crystal & symmetry & system & theory & result \\
\hline
hexagonal Al$_5$Zn & P$\bar{6}$m2 & - & HSE06 hybrid DFT & volume 16 Å^3/atom \\
211 MAX phase Ta$_2$AlC & - & - & OFR2 & electronic DOS in a window of about ±0.2 eV centered on the Fermi energy 0.327 states/eV per atom \\
tetragonal ZrNi$_2$Si$_2$ & I4/mmm & under biaxial strain of -2.25% in the (110) plane, other dimensions fixed & r2SCAN+rVV10 & electronic DOS in a window of about ±0.2 eV centered on the Fermi energy 0.522 states/eV per atom; E(ε) − E(0) 20.25 meV per atom; average in-plane normal stress (+ tensile, − compressive) -11.35 GPa \\
rhombohedral Y$_2$In$_2$AlN$_5$ & R$\bar{3}$m & - & LMBJ & electron effective mass m* 0.53 m_0 \\